{"formula": "yttrium nickel carbide YNiC₂", "sg": "Amm2", "case": "(100) face, outermost layer a half layer of Y, subsurface NiC₂", "xc": "DFT (r2SCAN)", "vacuum work function [eV]": 3.15}
{"formula": "Al₃Rh₂NiZr₂Hf (131)", "sg": "Amm2", "case": "outermost layer NiAl, subsurface Zr", "xc": "DFT (r2SCAN)", "vacuum work function [eV]": 4.33}
{"formula": "yttrium iron oxide YFe₂O₄", "sg": "R3̄m", "case": "(101̄10) face, outermost layer O, subsurface Fe (out of FeO), O, O (out of FeO), Y, FeO and O", "xc": "DFT (r2SCAN)", "vacuum work function [eV]": 4.41}
{"formula": "half-Heusler SnPtTh (100)", "case": "outermost layer Pt, subsurface ThSn", "xc": "DFT (r2SCAN)", "vacuum work function [eV]": 3.94}
{"formula": "ordered Fe₃Sn₀.₅Si₀.₅ (001)", "sg": "P4/mmm", "case": "outermost layer FeSn, subsurface 2 Fe", "xc": "DFT (r2SCAN)", "vacuum work function [eV]": 4.47}
{"formula": "Sc4Te4Se", "sg": "C2/m", "case": "(31-2) surface, ending in Sc over Sc2Te4Se", "xc": "r2SCAN+rVV10", "vacuum work function [eV]": 3.82}
{"formula": "Ba₆Ge₅N₂ (001)", "sg": "Pmmn", "case": "outermost layer 2 Ba, subsurface Ge", "xc": "DFT (r2SCAN)", "vacuum work function [eV]": 1.56}
{"formula": "SrIn4", "sg": "I4/mmm", "case": "(001) surface, ending in Sr over In", "xc": "DFT (r2SCAN)", "vacuum work function [eV]": 2.56}
{"formula": "ordered SrAu₂Ge₁.₅Si₀.₅ (112)", "sg": "P4̄m2", "case": "outermost layer AuGe, subsurface Sr₂Au₂GeSi", "xc": "DFT (r2SCAN)", "vacuum work function [eV]": 3.88}
{"formula": "L12 Pt₃Zr (110)", "sg": "Pm3̄m", "case": "outermost layer ZrPt, subsurface 2 Pt", "xc": "DFT (r2SCAN)", "vacuum work function [eV]": 2.88}
{"formula": "BaAu2Sn2", "sg": "P4/nmm", "case": "(001) surface, ending in half a plane of Ba over Au", "xc": "DFT (r2SCAN)", "vacuum work function [eV]": 1.85}
{"formula": "intermetallic MnAl₁₀ (111)", "sg": "Fd3̄m", "case": "outermost layer 3 Al, subsurface MnAl₃", "xc": "DFT (r2SCAN)", "vacuum work function [eV]": 4.35}
{"formula": "lanthanum platinum silicide LaPt₂Si₂", "sg": "P4/nmm", "case": "(101) face, outermost layer a half layer of La, subsurface PtSi", "xc": "DFT (r2SCAN)", "vacuum work function [eV]": 2.79}
{"formula": "Sc2CuAl", "sg": "P4/mmm", "case": "(100) surface, ending in CuAl over 2 Sc", "xc": "DFT (r2SCAN)", "vacuum work function [eV]": 4.26}
{"formula": "ZrFe4Al8", "sg": "I4/mmm", "case": "(100) surface, ending in ZrAl4 over Al", "xc": "DFT (r2SCAN)", "vacuum work function [eV]": 4.42}
{"formula": "intermetallic UNi₄Sn (111)", "sg": "F4̄3m", "case": "outermost layer Sn, subsurface Ni", "xc": "DFT (r2SCAN)", "vacuum work function [eV]": 4.50}
{"formula": "β-PaH₃ (210)", "case": "outermost layer 2 H, subsurface PaH₂", "xc": "DFT (r2SCAN)", "vacuum work function [eV]": 2.81}
{"formula": "strontium niobium oxide Sr₇Nb₆O₂₁", "sg": "R3̄", "case": "(101̄1) face, outermost layer SrO₂, subsurface SrO (out of SrO₂) and NbO₂", "xc": "DFT (r2SCAN)", "vacuum work function [eV]": 2.45}
{"formula": "CaZn2Ge2", "sg": "I4/mmm", "case": "(101) surface, ending in half a plane of Ca over Zn", "xc": "DFT (r2SCAN)", "vacuum work function [eV]": 2.97}
{"formula": "hafnium indium nitride Hf₂InN", "sg": "P6₃/mmc", "case": "(0001) face, outermost layer Hf, subsurface N", "xc": "DFT (r2SCAN)", "vacuum work function [eV]": 4.65}
{"formula": "intermetallic Mg₃Au₂Sn (100)", "sg": "P4/mmm", "case": "outermost layer Sn (out of Au₂Sn), subsurface 3 Mg", "xc": "DFT (r2SCAN)", "vacuum work function [eV]": 3.81}
{"formula": "CoPt4", "sg": "I4/mmm", "case": "(105) surface, ending in CoPt4 over CoPt4", "xc": "DFT (r2SCAN)", "vacuum work function [eV]": 5.46}
{"formula": "Fe₅Si₂B (110)", "sg": "I4/mcm", "case": "outermost layer a half layer of Fe₂Si₂, subsurface 2 Fe", "xc": "DFT (r2SCAN)", "vacuum work function [eV]": 4.54}
{"formula": "barium copper silver phosphide BaCu₅AgP₂", "sg": "P4/mmm", "case": "(101) face, outermost layer Cu, subsurface Ag", "xc": "DFT (r2SCAN)", "vacuum work function [eV]": 4.26}
{"formula": "ordered LaMg₀.₅Zn₁.₅Pt (100)", "sg": "Cm", "case": "outermost layer a half layer of La, subsurface La and 2 Zn", "xc": "DFT (r2SCAN)", "vacuum work function [eV]": 2.50}
{"formula": "zirconium lead antimonide Zr₅Pb₃Sb", "sg": "P6₃/mcm", "case": "(101̄0) face, outermost layer ZrPbSb, subsurface Zr", "xc": "DFT (r2SCAN)", "vacuum work function [eV]": 4.29}
{"formula": "CrB-type PdZr (021)", "case": "outermost layer Pd, subsurface Zr", "xc": "DFT (r2SCAN)", "vacuum work function [eV]": 4.31}
{"formula": "calcium palladium platinum germanide Ca₂PdPt₃Ge₄", "sg": "P4̄m2", "case": "(112) face, outermost layer PtGe, subsurface Ca₂PdPtGe₂", "xc": "DFT (r2SCAN)", "vacuum work function [eV]": 4.09}
{"formula": "europium iridium silicide EuIrSi₃", "sg": "I4mm", "case": "(101) face, outermost layer a half layer of Eu, subsurface Si", "xc": "DFT (r2SCAN)", "vacuum work function [eV]": 3.10}
{"formula": "intermetallic Y₆Zn₂₃ (110)", "sg": "Fm3̄m", "case": "outermost layer a half layer of Zn, subsurface 2 Y", "xc": "DFT (r2SCAN)", "vacuum work function [eV]": 3.64}
{"formula": "intermetallic Sc₆Pd₇Al₁₆ (110)", "sg": "Fm3̄m", "case": "outermost layer a half layer of Al, subsurface 2 Sc", "xc": "DFT (r2SCAN)", "vacuum work function [eV]": 3.95}
{"formula": "calcium silver arsenide CaAgAs", "sg": "P6̄2m", "case": "(101̄0) face, outermost layer Ag, subsurface As", "xc": "DFT (r2SCAN)", "vacuum work function [eV]": 3.66}